Calculated properties

When extra O atom at an interstitial site near the amorphous ZrO2/amorphous Al2O3 interface (charge-dependent bonding (+2: 1 Al + 1 O, -2: 3 Al), 2.7 Å within a-ZrO2 from interface 1) is calculated with HSE06 hybrid DFT (remark: one site in one model; the glass itself may hold the carrier; includes a wider rearrangement of the stack; the defect moves or rebonds away from this site; its depth differs with its charge; this method missed its lab check), the (+2/+1) charge transition level above the VBM of amorphous ZrO2 is 0.41 eV, the energy from the +2/+1 transition level up to the amorphous ZrO2 CBM is 4.66 eV, the (+2/+1) charge transition level above the VBM of amorphous Al2O3 is 0.45 eV and the energy from the +2/+1 transition level up to the amorphous Al2O3 CBM is 4.98 eV.